monoclinic Rb2BaCd2Se4 (C2/m)
functional: PBEsol
mean distance from the Rb site to its 14 nearest neighbours: 3.913 Å